ωB97M-V/SMD//B3LYP-D4 run on intermediate in the aqueous cleavage of the Si-O bond of Si(OH)3-OSiH3 (a cluster model of SiO2) by water (helped by NH3), 3 further explicit waters, etchant at 1 mol/L, associative path; at this point: adduct finished: WBI of the Si–O bond to the leaving group = 0.52, IAO-derived charge of the silicon center = 1.85 e, charge of the departing O atom in the intrinsic atomic orbital basis = -1.02 e
HSE06 hybrid DFT run on B-Ta2O5 (space group C2/c, no. 15), Fe_i (remark: a lower state may be missing; a further charge may be stable; the carriers may be the host's own; a charge may not be stable; this method missed its lab check) finished: maximum stable charge state = 6 e
DFT-LDA run on layered hexagonal (held flat) GaN with Zn on 2.08% of the cation sites and O on 2.08% of the anion sites, stress-free, one quasi-random Ga47ZnN47O cell (remark: not checked against measurements) finished: unit-cell parameter a = 3.279 Å, c-axis lattice constant = 4.677 Å
r2SCAN meta-GGA run on wurtzite GaN, As_N, total spin moment of 1 μB in the +1 charge state and 0 μB in the 0 charge state (remark: such values missed their lab check) finished: accepting-mode phonon energy ħΩ for charge state +1, along the +1/0 configuration coordinate = 30 meV, Franck–Condon shift dFC in charge state 0, from the geometry of charge state +1 = 0.33 eV, dimensionless Huang–Rhys coupling constant S for the defect relaxing in charge state 0 from its charge +1 geometry = 6.6, accepting-mode phonon energy ħΩ for charge state 0, along the +1/0 configuration coordinate = 38 meV, emission linewidth at 0 K for electron capture by the +1 charge state = 0.35 eV
RPBE on r2SCAN geometries run on NiSi (space group Pnma), Ga on Si's site (remark: not checked against measurements) finished: heat of solution of gallium (references: bulk Ga and bulk Si) = 0.18 eV
scalar-relativistic LDA run on pair of neutral Y and Sb atoms in vacuum, lowest-energy state found, with respect to the isolated atoms (remark: not checked against measurements) finished: V(r = 0.7 Å) = 987.3 eV, V(r = 0.8 Å) = 591.2 eV, V(r = 0.9 Å) = 367.6 eV, V(r = 1 Å) = 238.5 eV, V(r = 1.1 Å) = 159.4 eV, V(r = 1.2 Å) = 108.1 eV
r2SCAN+rVV10 run on rutile TiO2 with 1 Ti replaced by Zn and 1 oxygen vacancy in a supercell of 12 formula units, most favorable arrangement found, cell and ions relaxed, space group Pm, axes referred to ideal rutile, a ≤ b (remark: not checked against measurements) finished: cell parameter a = 4.599 Å, lattice parameter b = 4.599 Å, c lattice parameter = 2.964 Å, Vf.u. = 31.33 Å³, maximum deviation of the cell angles from 90° = 1.1 deg
ωB97X-D3(BJ) run on gaseous SnS⁻, doublet, anion of: tin monosulfide finished: zero-point energy = 0.028 eV, harmonic frequency ωe = 445 cm⁻¹
transition-state theory on ωB97M-V//r2SCAN+rVV10 run on amorphous Al2O3 with 7.2 OH per nm², reaction O-H* + HfCp2Me2 → O-Hf(C5H5)2Me* + CH4 (HfCp2Me2 = bis(cyclopentadienyl)dimethylhafnium), 1.11 nm² cell, gas at 10 Pa (remark: r2SCAN+rVV10 missed its lab check on sticking probabilities; one patch of a glass that a learned potential made; the slab has a lower form) finished: log10 kr (reverse reaction, kr in s⁻¹) at 250 °C = -8.9, log10 of the probability of reaction per gas-surface collision at 250 °C = -0.7
r2SCAN-D4//ωB97X-D3(BJ) run on cleavage of the Sn(OH)–O bond in gas-phase SnO(OH) (remark: not checked against measurements) finished: dissociation energy at 0 K = 3.72 eV
B2GP-PLYP-D3(BJ)//ωB97X-D3(BJ) run on gas-phase dissociative ionization e⁻ + GeEtCl3 → GeCl3 + C2H5⁺ + 2 e⁻ (remark: not checked against measurements) finished: thermochemical reaction threshold ΔE(0 K) = 11.35 eV
r2SCAN meta-GGA run on CdTe (space group F-43m, no. 216), perfect 60° dislocation, Burgers vector 1/2⟨110⟩, line along ⟨110⟩, glide plane (111), core structure: glide set, with a 5/7 ring and a single period, dipole array with cores 22 Å apart (remark: not checked against measurements) finished: total dislocation energy per unit length, core plus elastic, averaged over the Cd and Te cores = 0.572 eV/Å, coefficient of ln(R/rc) in the elastic energy per unit length = 0.210 eV/Å, volume change per unit dislocation length, Cd/Te core average = -1.5 Å³/Å
ωB97X-D3(BJ) run on gaseous TaClBr4, name: tetrabromochlorotantalum finished: Ta–Cl distance = 2.308 Å, minimum Ta–Br distance between central atom and ligand = 2.414 Å, maximum centre-to-ligand Ta–Br distance = 2.459 Å, smallest ∠(Br–Ta–Br) = 90 deg, largest bromine–tantalum–bromine bond angle = 120 deg, minimum Br-Ta-Cl angle = 90 deg
HSE06-D3(BJ)//r2SCAN+rVV10 run on otherwise H-covered 4H-SiC(0001) with bilayer steps, reaction CH3* → CH2* + H* (decomposition of an adsorbed fragment; the group's H moves to a surface C atom that is two bonds from its site) at two neighbouring atoms of a step's edge (C-CH3 and bare C), 2.62 nm² cell (remark: not checked against measurements) finished: energy of reaction = -0.27 eV
BEEF-vdW on rescaled rev-vdW-DF2 geometries run on Si/Ti-terminated (131) surface of C54-type TiSi2 containing one B-on-Ti point defect 2.8 Å deep, axis convention a < b < c, B relaxes away from the substitutional site (remark: the same calculation in rev-vdW-DF2 missed its lab check on pure metals; a host atom moved far off its site; metastable, as the impurity lies lower away from the site; reference state: metastable, as the impurity lies lower away from the site) finished: ΔE_seg (this site minus the equivalent site at 4.6 Å depth) = -0.62 eV
harmonic transition-state theory on r2SCAN+rVV10//rev-vdW-DF2 run on the reaction Ti(CH3CH(CH3)O)(CH3C(CH3)O)* → Ti(CH3CH(CH3)O)* + CH3C(CH3)O* on Al-terminated γ-TiAl(110) (remark: the same calculation in rev-vdW-DF2 missed its lab check on barriers; the energy of spin polarization is rev-vdW-DF2's; the slab's lower magnetic state isn't used) finished: log10 of the forward rate constant in s⁻¹ at 200 °C = -6.4, log10 of the forward rate constant in s⁻¹ at 300 °C = -3.0, log10 of the forward rate constant in s⁻¹ at 400 °C = -0.7, log10 of the site-normalized backward rate constant in s⁻¹ at unit coverages, 300 °C = 4.0
DFT (PBEsol) run on CoSi2 (space group Fm-3m), fluorite-type structure, in tension along [100], other stresses relaxed (remark: past the first instability in r2SCAN) finished: true tensile stress at 60% strain = 41.1 GPa, true tensile stress at 62.5% strain = 40.8 GPa, true tensile stress at 65% strain = 40.5 GPa, true tensile stress at 67.5% strain = 40.1 GPa
ωB97M-V//ωB97X-D3(BJ) run on gas-phase dissociative electron attachment e⁻ + MgH(NHMe) → MgH + NHMe⁻ (remark: not checked against measurements) finished: thermochemical reaction threshold ΔE(0 K) = 2.86 eV
transition-state theory on rev-vdW-DF2//r2SCAN+rVV10 run on bare (111) face of copper, reaction HfCp(NMe2)3 → C11H22HfN3* + H* (by C-H scission; HfCp(NMe2)3 = (cyclopentadienyl)tris(dimethylamido)hafnium) at a full inhibitor layer of benzotriazole (bound by benzotriazole → C6H4N3* + ½ H2; 4.7 per nm²), less one molecule per cell,, 1.48 nm² surface unit cell, gas-phase pressure of 10 Pa (remark: not checked against measurements; the inhibitors move aside, over an unknown barrier; with estimated vibrations) finished: Arrhenius activation energy for reaction from the adsorbed state (250 °C) = 2.23 eV, lg(k/s⁻¹) for the reaction starting from the adsorbed state, 250 °C = -8.7, log10 of the probability of reaction per gas-surface collision at 250 °C = -22.4
rev-vdW-DF2//r2SCAN+rVV10 run on CO on fluorinated monoclinic HfO2(001) with F_br at 7.6 nm⁻², undissociated, 0.95 molecules/nm² (remark: not checked against measurements; one of several forms of this termination; the surface is metastable, as it has a lower form) finished: ΔE_ads (negative means binding) = -0.54 eV
scalar-relativistic r2SCAN run on pair of neutral H and C atoms in vacuum, lowest-energy electronic solution found finished: energy of the HOMO with the atoms 0.6 Å apart = -6.84 eV, energy of the HOMO with the atoms 0.7 Å apart = -6.76 eV, energy of the HOMO with the atoms 0.8 Å apart = -6.70 eV, energy of the HOMO with the atoms 0.9 Å apart = -6.45 eV
RPBE on r2SCAN geometries run on MoSi2 (space group I4/mmm), Ge on Mo's site (remark: not checked against measurements; may not be converged with the cell's size) finished: heat of solution of germanium (references: bulk Ge and bulk Mo) = 5.48 eV
scalar-relativistic r2SCAN run on an isolated pair of neutral B and Lu atoms, lowest electronic state found, the interaction energy over the bare nuclei's repulsion (remark: not checked against measurements) finished: screening function at an interatomic distance of 0.15 Å = 0.309, screening function at an interatomic distance of 0.2 Å = 0.227, screening function at an interatomic distance of 0.25 Å = 0.172, screening function at an interatomic distance of 0.3 Å = 0.134, screening function at an interatomic distance of 0.35 Å = 0.106, screening function at an interatomic distance of 0.4 Å = 0.0839
RPBE//rev-vdW-DF2 run on elementary step *SiN(CH3)2 + *H → *HN(CH3)2 + *Si on the Si-terminated (011) surface of IrSi (b < a < c setting) (remark: not checked against measurements) finished: ΔE_rxn (species adsorbed separately) = -0.36 eV
ωB97M-V//ωB97X-D3(BJ) run on gaseous AlF(NH2)⁺, cation of: amidofluoroaluminium finished: ground-state multiplicity = 1
ωB97X-D3(BJ) run on gaseous HfI2, name: hafnium diiodide finished: Hf Hirshfeld charge = 0.32 e, Hirshfeld charge on each I atom = -0.16 e
r2SCAN-D4//PBE0-D3(BJ) run on gas-phase reaction [Al(iPr)3]2 → 2 Al(iPr)3 finished: dissociation enthalpy (T = 298 K) = 92.0 kJ/mol
ωB97M(2)//PBE0-D3(BJ) run on gas-phase reaction Pt(CH3)2(cod) → Pt(CH3)(cod) + CH3, cod: 1,5-cyclooctadiene (remark: not checked against measurements) finished: heat of reaction, ΔH, at 298 K = 309.2 kJ/mol
RPBE at r2SCAN's lattice run on alpha-quartz SiO2, nearest-neighbor C_Si–F_O pair, charge 0, C1 symmetry, local vibrational mode: the 2nd highest of 4, mainly a stretch of Si-F, in a phonon gap (remark: its lab check passed, but had no case like this) finished: ω_harm = 912 cm⁻¹
ωB97M-V//ωB97X-D3(BJ) run on gas-phase dissociative electron attachment e⁻ + AlMe(PH3) → Al(PH3) + CH3⁻ (remark: not checked against measurements) finished: thermochemical reaction threshold ΔE(0 K) = 2.92 eV
r2SCAN meta-GGA run on amorphous form of Ga2O3, Ga atom (neighbours O at 1.81, 1.86, 1.93 and 1.98 Å; nearest metal Ga at 2.94 Å; 4.92 Å from the defect) at an O vacancy (charge +1; the missing O was bonded to 3 Ga; nearest metals Ga at 1.8 Å, Ga at 1.8 Å, Ga at 1.9 Å, Ga at 3.4 Å and Ga at 3.5 Å) (remark: not checked against measurements; a learned potential made the glass; this method's Ga and In couplings were 30 to 70% too small in two measured radicals; the isotropic part lacks core polarization; this form is never the stable one in HSE06) finished: isotropic average Tr(A)/3 of the ⁶⁹Ga hyperfine tensor = 40.9 MHz, principal value of A(⁶⁹Ga) with the smallest magnitude = 38.7 MHz, ⁶⁹Ga hyperfine principal value (intermediate in magnitude) = 39.0 MHz, ⁶⁹Ga hyperfine principal value (largest in magnitude) = 45.2 MHz
PBEsol + a wind-force scattering model run on Mo (space group Im-3m), jump of one solute Ni atom into a neighboring Mo vacancy, 2.73 Å jump with fractional vector 0.5, 0.5, 0.5 (remark: the same calculation in r2SCAN missed its lab check; its sign is often wrong in transition metals) finished: electron-wind coefficient K = Z*_wind ρ for current along the jump (negative for a push along the electron flow) = -124 μΩ-cm